HISS+SOC predicts that a CuMgNiY(110) slab (space group No. 216) (d_slab = 4.6 Å) has a computed band gap of 0.00 eV.

DFT-r2SCAN gives EuGe3Pt (space group No. 107) a maximum local spin moment of 6.464 μ_B.

r2SCAN+D3(BJ) predicts that the (010) surface of TaV5C6 (space group C2/m) (8.9 Å film) has an electron work function of 4.37 eV.

DFT-r2SCAN gives a neutral B interstitial defect (B_i) in Al2CoHf (space group No. 123) (32-atom supercell) (remark: doubtful) a spin polarisation in the vicinity of the Fermi level of -10.89 % and a total magnetization of the cell of 5.815 μ_B.

r2SCAN+rVV10 gives an Al2CuNi2(11-20) slab (space group No. 156) (d_slab = 7.9 Å) a density of states within about 0.2 eV of the Fermi energy of 0.519 states/eV per atom.

DFT (LDA) predicts that a NNb2Zr(100) slab (space group No. 129) (d_slab = 9.8 Å) (remark: doubtful: it includes the strain energy of another functional's geometry) has a surface energy σ of 2.79 J m⁻².

PBEsol+D3 predicts that a Sb-on-Se substitution (Sb_Se) (site 4 of 4) in LaSe2 (space group No. 28) (1/16 substitution) (remark: doubtful) has a total magnetization of the cell of 0.000 μ_B and a maximum local spin moment of 0.000 μ_B.

DFT-HSE06 gives a neutral Nb-on-Te antisite (Nb_Te) (site 4 of 8) in MoNbTe8W2 (space group No. 156) (36-atom supercell) a density of states within about 0.4 eV of the Fermi energy of 0.261 states/eV per atom.

DFT (LDA) predicts that a Cd5S3Se2(100) slab (space group No. 71) (d_slab = 7.7 Å) (remark: doubtful: the gap is so narrow that the bands may be crossed or inverted) has a computed minimum direct energy gap of 0.066 eV.

vdW-DF-C09 gives an AuBiSn(110) slab (space group No. 216) (d_slab = 7.2 Å) a density of states within about 0.2 eV of the Fermi energy of 0.390 states/eV per atom.

DFT-HSE06 gives Mo2RhTa3 (space group No. 65) (remark: doubtful: it includes the strain energy of another functional's geometry) a formation energy from the elements of -0.42 eV/atom.

HSEsol predicts that the (100) surface of SrPdSi3 (space group I4mm) (4.3 Å film) has a density of states within about 0.2 eV of the Fermi energy of 0.402 states/eV per atom.